Computed values

Crystal; Symmetry; Method; Remark; Mixing energy relative to ZnO and ZnS in the Fm3̄m structure [meV/atom]
Zn4S3O; Pm-3m; GGA-PBEsol; doubtful: the cell and its end members may not have kept one structure; 148.4